{"compound": "Fe2PdAl2B2(100) surface", "space_group": "#65", "system": "thickness t = 5.8 Å", "method": "PBEsol", "electron work function [eV]": 4.49}
{"compound": "TaNbInC(11-20) surface", "space_group": "#187", "system": "thickness t = 7.9 Å", "method": "r2SCAN", "electron work function [eV]": 3.78}
{"compound": "Au9Sn(100) surface", "space_group": "#12", "system": "thickness t = 18.6 Å", "method": "HSE06", "electron work function [eV]": 5.03}
{"compound": "BaAsF(001) surface", "space_group": "#63", "system": "thickness t = 10.8 Å", "method": "r2SCAN", "remark": "doubtful", "electron work function [eV]": 2.80}
{"compound": "Ti2Sn(001) surface", "space_group": "#139", "system": "thickness t = 4.5 Å", "method": "PBEsol", "electron work function [eV]": 3.42}
{"compound": "Ba3Al4(100) surface", "space_group": "#71", "system": "thickness t = 11.4 Å", "method": "HSE06", "electron work function [eV]": 2.66}
{"compound": "HfZrMo", "system": "(100)-oriented film, ~8 Å thick, outermost Zr replaced by Ti", "method": "HSE06", "electron work function [eV]": 3.29}
{"compound": "In2Te(100) surface", "space_group": "#63", "system": "thickness t = 8.7 Å", "method": "HSE12s", "electron work function [eV]": 4.20}
{"compound": "Mo2C(11-20) surface", "space_group": "#166", "system": "thickness t = 8.9 Å", "method": "PBEsol", "electron work function [eV]": 4.12, "lab value": "Mo2C (phase not stated): work function 4.74 eV"}
{"compound": "CaZn(110) surface", "space_group": "#221", "system": "thickness t = 15.3 Å", "method": "r2SCAN", "electron work function [eV]": 3.10}
{"compound": "SrCa4Mg(110) surface", "space_group": "#123", "system": "thickness t = 8.5 Å", "method": "HSE12s", "electron work function [eV]": 2.81}
{"compound": "Co3CuAl2(110) surface", "space_group": "#99", "system": "thickness t = 7.9 Å", "method": "r2SCAN+rVV10", "electron work function [eV]": 4.74}
{"compound": "BaAg2Al", "system": "(11-20) film, about 11 Å thick (on the ordered crystal's own axes), with Au for the outermost Ag", "method": "r2SCAN", "electron work function [eV]": 3.16}
{"compound": "IrRh2Ni2Al5", "space_group": "P4/mmm", "system": "(110) surface, 4.2 Å film", "method": "SG4", "electron work function [eV]": 4.80}
{"compound": "PtNiSb4", "space_group": "P2/m", "system": "(110) surface, 12.6 Å film", "method": "HSE06", "electron work function [eV]": 4.76}
{"compound": "PtAg2", "system": "(10-11)-oriented film, thickness ≈ 11 Å, indexed as {511} in the underlying cubic cell", "method": "PBEsol", "electron work function [eV]": 4.75}
{"compound": "HfZr2(001) surface", "space_group": "#63", "system": "thickness t = 5.1 Å", "method": "PBEsol", "electron work function [eV]": 4.14}
{"compound": "ZrPd2Al5(100) surface", "space_group": "#139", "system": "thickness t = 10.2 Å", "method": "HSE06", "electron work function [eV]": 4.52}
{"compound": "Zr2O(001) surface", "space_group": "#136", "system": "thickness t = 4.9 Å", "method": "PBEsol", "electron work function [eV]": 3.36}
{"compound": "hcp Au", "space_group": "P63/mmc", "system": "(11-20) surface, 4.3 Å film", "method": "HSE06", "remark": "doubtful", "electron work function [eV]": 5.16, "lab value": "Au (Fm-3m): work function 5.1 eV (photoelectric)"}
{"compound": "IrCo2NiGa4(10-10) surface", "space_group": "#166", "system": "thickness t = 4.7 Å", "method": "r2SCAN+rVV10", "electron work function [eV]": 4.60}
{"compound": "PdAu4In(100) surface", "space_group": "#12", "system": "thickness t = 17.4 Å", "method": "r2SCAN", "electron work function [eV]": 4.92}
{"compound": "Sc2MnGe2(100) surface", "space_group": "#127", "system": "thickness t = 9.8 Å", "method": "HSE06", "remark": "not the ground state", "electron work function [eV]": 3.30}
{"compound": "Ba2Rh(11-20) surface", "space_group": "#164", "system": "thickness t = 11.1 Å", "method": "LDA", "electron work function [eV]": 1.08}
{"compound": "SrLaIn", "system": "(10-10)-oriented film, ~10 Å thick, outermost La replaced by Nd", "method": "PBEsol", "electron work function [eV]": 3.12}
{"compound": "SrPtZn(100) surface", "space_group": "#129", "system": "thickness t = 8.7 Å", "method": "r2SCAN", "electron work function [eV]": 3.16}
{"compound": "TiW3(110) surface", "space_group": "#225", "system": "thickness t = 4.4 Å", "method": "r2SCAN+SOC", "electron work function [eV]": 4.67}
{"compound": "RuRh2Pt6(001) surface", "space_group": "#12", "system": "thickness t = 7.8 Å", "method": "r2SCAN-L", "electron work function [eV]": 4.63}
{"compound": "LaBr2", "system": "ultrathin sheet", "method": "r2SCAN", "electron work function [eV]": 4.06}
{"compound": "YRu2CP(100) surface", "space_group": "#63", "system": "thickness t = 3.7 Å", "method": "optB88-vdW", "electron work function [eV]": 4.47}
{"compound": "Ge2Te3", "system": "ultrathin sheet", "method": "MS-PBEl", "electron work function [eV]": 4.97}
{"compound": "PtAl2", "system": "(311) film, about 7 Å thick", "method": "LDA", "electron work function [eV]": 4.69}